With r²SCAN+rVV10 with dielectric-dependent hybrid r²SCAN band edges, we obtain for the tetragonal InGaP<sub>2</sub>(100) [zincblende (110)]/tetragonal AlInP<sub>2</sub>(112) [zincblende (110)] heterointerface, coincidence cell 4 (remark: not checked against measurements) a hole barrier from InGaP<sub>2</sub> into AlInP<sub>2</sub> of 0.33 eV and an electron barrier from AlInP<sub>2</sub> into InGaP<sub>2</sub> of -0.15 eV. With r²SCAN+rVV10 with HSE06 band edges, we obtain for the mullite-type Bi<sub>2</sub>Al<sub>4</sub>O<sub>9</sub>(100)/cubic antiperovskite Ca<sub>3</sub>PN(110) heterointerface a hole barrier from Bi<sub>2</sub>Al<sub>4</sub>O<sub>9</sub> into Ca<sub>3</sub>PN of -3.10 eV and an electron barrier from Ca<sub>3</sub>PN into Bi<sub>2</sub>Al<sub>4</sub>O<sub>9</sub> of -0.86 eV. With r2SCAN, we obtain for TaIr3 on InAlAs2(110) an interfacial energy γ of 1.08 J/m^2. With r²SCAN with HSE06 band edges, we obtain for the Rh<sub>3</sub>Se<sub>8</sub>/BAs(110) metal-semiconductor junction (remark: this method failed its lab check) an electron barrier height of 1.24 eV and a hole barrier height of 0.52 eV. With r²SCAN+rVV10, we obtain for P-3m1 Ta2C(01-11) on C2/m SrBi2O4(100) a shortest interatomic distance across the interface of 1.92 Å and an interfacial dipole energy of 2.51 eV. With r²SCAN+rVV10 with HSE06 band edges, we obtain for orthorhombic CrB(010)/tetragonal TeO<sub>2</sub>(101) (remark: this method failed a lab check: a barrier's change between two metals on one substrate) an electron barrier height of 1.64 eV and a hole barrier height of 2.49 eV. With r²SCAN+rVV10 with HSE06 band edges, we obtain for the tetragonal AlGaAs<sub>2</sub>(112) [zincblende (110)]/cubic SrTe(100) heterointerface a hole barrier from AlGaAs<sub>2</sub> into SrTe of 0.24 eV and an electron barrier from SrTe into AlGaAs<sub>2</sub> of -0.21 eV. With r²SCAN+rVV10, we obtain for hexagonal Ta<sub>4</sub>AlC<sub>3</sub>(0001) on top of tetragonal CuInSe<sub>2</sub>(110) (remark: this method failed a lab check: work of separation) an interfacial work of separation of 2.56 J/m^2.